Calculated properties

Formula	Symmetry	Theory	Result
K₂CaNb₂O₇	I4/mmm	hybrid DFT (HSE06)	calculated smallest direct gap 3.47 eV; calculated energy gap including spin-orbit interaction 2.89 eV
Li₃BaSr₂BiSb₂	Amm2	hybrid DFT (HSE06)	calculated smallest direct gap 1.36 eV; calculated energy gap including spin-orbit interaction 1.01 eV; calculated minimum direct band gap with spin-orbit coupling 1.01 eV